| formula | functional | remark | n-type barrier height [eV] | p-type barrier height [eV] |
|---|---|---|---|---|
| Rh2P/AlN(000-1) stack | r2SCAN with HSE06 band edges | this method failed its lab check | 2.13 | 3.48 |
| Fe on Ga2AsSb(110) | r2SCAN with HSE06 band edges | this method failed a lab check: a barrier's change between two contacts on one III–V crystal; this method failed a lab check: a barrier's change between two nitrides or other such compounds on Si or Ge | 0.06 | 0.35 |
| Imm2 Cu2GeTe3(010) on R-3m Al4C3(0001) | r2SCAN+rVV10 with HSE06 band edges | this method failed a lab check: a barrier's change between two metals on one substrate | 1.52 | 0.63 |
| cubic TiW(110) [bcc (110)]/cubic SiGe(110) interface | r2SCAN+rVV10 with HSE06 band edges | this method failed a lab check: a barrier's change between two metals on one substrate | 0.70 | 0.31 |